Calculated properties

Within PBEsol on r²SCAN+rVV10 geometries, a freestanding ZrO2 membrane with (-101) faces and 7 cation layers, derived from the monoclinic P21/c polymorph (bare) (remark: not checked against measurements) is found to have a surface energy (mean of both faces) of 1.33 J/m^2, an energy with respect to the bulk monoclinic (P21/c) phase of 418.5 meV per cation and a size of the vacuum-level shift from one face to the other of 0.00 eV.
Within LDA on r²SCAN+rVV10 geometries, a freestanding Hf0.5Zr0.5O2 membrane with (-101) faces and 7 cation layers, derived from the monoclinic P21/c polymorph (Hf and Zr in alternate planes, bare) (remark: not checked against measurements) is found to have a surface energy (mean of both faces) of 1.57 J/m^2, an energy with respect to the bulk monoclinic (P21/c) phase of 490.2 meV per cation and a size of the vacuum-level shift from one face to the other of 0.01 eV.